Task: estimate the TM result for PdAuAl4 (P4/mmm).
Answer: near-Fermi-level density of states (DOS, window half-width ≈ 0.2 eV) 0.349 states/eV per atom

Task: estimate the DFT-LDA result for YAgHfS4 (Imma) (remark: doubtful: it includes the strain energy of another functional's geometry).
Answer: ΔHf -1.55 eV/atom

Q: What does rVV10 give for a S dopant on a Se site (6-fold site) in As8Se3 (R-3m) (1 in every 12 substituted)?
A: The substitution energy E_sub is -0.20 eV.

Task: estimate the HSE06 hybrid DFT result for a (100)-oriented slab of Co2Ge (with a thickness of about 7 Å).
Answer: magnetization M 1.11 μ_B/atom

Task: estimate the AM05 result for Na2Li4W3O12 (P-1) (remark: doubtful).
Answer: CBM effective mass 7.92 m_e

Task: estimate the HISS result for the (10-10) facet of PtNi3 (R-3m) (6.8 Å thick layer).
Answer: magnetization M 0.80 μ_B/atom

Q: What does rigid-ion Morse (force field) give for the (100) facet of TiGeO4 (I-4m2) (5.6 Å thick layer)?
A: The specific surface energy is 1.57 J m-2.

Q: What does r2SCAN+D3(BJ) give for a W dopant on a Sr site (5-fold site) in Sr5O4 (I4/m) (1 in every 20 substituted)?
A: The net spin magnetic moment per cell is 3.926 μB.